First-principles data

According to DFT (r2SCAN), Co3NiF4Br4 (Cm) (remark: doubtful) has a harmonic mean of the directional hole effective masses of 5.751 m₀. According to r²SCAN+D3(BJ), Bi4Sb2S3 (P-3m1) has a harmonic mean of the directional hole effective masses of 0.212 m₀. According to WC, GaMnPt$_2$ (Fm-3m) has a DOS near E$_F$ (about ±0.2 eV) of 0.520 states/eV per atom, a Fermi-surface average of v$_F$ of 6.103 10⁵ m/s, a spin polarisation near the Fermi level of -17.40 % and a largest local magnetic moment (spin contribution) of 3.676 Bohr magnetons. At the HSE06+D3(BJ) level, Br$_2$O (I4$_1$/amd) shows a minimum optical phonon frequency ω$_{min}$ at the Γ point (imaginary modes negative) of 35.06 1/cm. According to r²SCAN+D3(BJ), Pt$_2$S$_3$Se$_3$Ti (Cm) (-2.25% biaxial strain in the (001) plane) has a minimum optical phonon frequency ω$_{min}$ at the Γ point (imaginary modes negative) of -62.62 1/cm. According to r²SCAN+SOC, Cl$_2$Fe$_2$OS$_2$Sr$_2$ (I4/mmm) (+2% uniaxial strain along [001], other dimensions held) has a DOS near E$_F$ (about ±0.2 eV) of 0.321 states/eV per atom, a largest local magnetic moment (spin contribution) of 3.577 Bohr magnetons and a max. abs. orbital moment on a single atom of 0.041 Bohr magnetons. According to AM05, L12 NbRh$_3$ has a ΔE$_f$ of -0.51 eV atom⁻¹. At the rSCAN level, BaInSb (P3m1) shows a harmonic mean of the directional hole effective masses of 0.211 m₀. At the DFT-PBEsol level, KNa$_2$RbSe$_2$ (P4mm) shows a minimum optical phonon frequency ω$_{min}$ at the Γ point (imaginary modes negative) of 66.81 1/cm, an ε$_∞$ (isotropic average) of 3.994, a κ$_l$,avg (300 K) of 1.187 W m-1 K-1, a lattice contribution to the thermal conductivity normal to the c axis at 300 K of 1.324 W m-1 K-1, a lattice thermal conductivity parallel to c (300 K) of 0.913 W m-1 K-1 and a lattice thermal conductivity (κ$_{xx}$ + κ$_{yy}$ + κ$_{zz}$)/3 at 300 K with one isotope per element of 1.192 W m-1 K-1. According to hybrid DFT (HSE06), F$_6$MoV (R-3) (+2.25% uniaxial strain along [11-20], other dimensions held) has a minimum optical phonon frequency ω$_{min}$ at the Γ point (imaginary modes negative) of 91.19 1/cm. At the DFT-PBEsol level, GeSiTi (Imm2) shows a ΔE$_f$ of -0.41 eV atom⁻¹. According to DFT (r2SCAN), InOSr$_3$ (Pm-3m) (on the lattice of Ba3InO) has a mean nearest-neighbour (NN) spacing of 2.980 Å and a ⟨d$_{NN}$⟩ (Sr site, 2-fold coordination) of 2.752 Å. At the rVV10 level, SnGeO2 (P4/nmm) shows a cell volume per atom of 16.8 A^3/atom. At the DFT (r2SCAN) level, AsCu$_3$Te$_4$ (I-42m) (-2% uniaxial strain along [100]) shows a unit-cell parameter c of 11.94 Å, a mass per unit volume of 6.107 g/cc, a mean nearest-neighbour (NN) spacing of 2.557 Å, a minimum first-shell coordination distance d$_{min}$ of Cu of 2.534 Å, a longest Cu–neighbour distance in the first coordination sphere of 2.557 Å and a mean lateral strain ε$_{lat}$ of 0.769 %. According to MACE-MPA-0 (machine-learned potential), BiLa$_2$Sb$_2$ (Immm) has a cell volume per atom of 32.4 A^3/atom. According to DFT (LDA), BaH$_6$OsSr (F-43m) has an electron effective mass m* of 0.87 m₀.